Calculated properties

bare Mo(110), surface Mo atom (bonded to 10 Mo, and to C of the adsorbate; level with the adsorbate-free surface's top heavy atom; one of 2 alike) beside reacted GaEt3 (split into C4H10Ga (on Mo) and C2H5 (on Mo)), coverage 0.89 per nm² by PBEsol ΔSCF on r2SCAN+rVV10 geometries (remark: its lab check passed, but had no case like this; other products may be lower) -> EB(Mo 3d5/2) (EF = 0, calibrated to one experimental line) 227.72 eV, ΔEB(Mo 3d5/2) relative to the substrate line -0.18 eV